Calculated properties

Within DFT (r2SCAN), Ag4GeP10 in R3m (at 300 K) (remark: metallic, and in good metals electrons carry most of the heat; the lattice part leaves out scattering by electrons, so may be too high) is found to have a κ_L along a in a single 100 nm grain of 1.3 W/m·K, a κ_L ∥ b (within one 100 nm grain) of 1.3 W/m·K and a lattice thermal conductivity along the c axis within a single 100 nm grain of 1.1 W/m·K.
Within DFT (r2SCAN), Y2BaGeN4 in Cmcm, #63 (at 600 kelvin) is found to have a κ_L along a in a single 100 nm grain of 3.7 W/m·K, a κ_L ∥ b (within one 100 nm grain) of 2.2 W/m·K and a lattice thermal conductivity along the c axis within a single 100 nm grain of 2.5 W/m·K.
Within DFT (r2SCAN), Al2Zn5S8 in I-4m2, #119 (at 600 kelvin) is found to have a κ_L along a in a single 100 nm grain of 2.8 W/m·K, a κ_L ∥ b (within one 100 nm grain) of 2.8 W/m·K and a lattice thermal conductivity along the c axis within a single 100 nm grain of 3.0 W/m·K.
bismuth(III) arsenate in I41/a, #88 (at 600 kelvin) was studied in DFT (r2SCAN), where its κ_L along a in a single 100 nm grain equals 1.5 W/m·K, its κ_L ∥ b (within one 100 nm grain) equals 1.5 W/m·K and its lattice thermal conductivity along the c axis within a single 100 nm grain equals 1.1 W/m·K.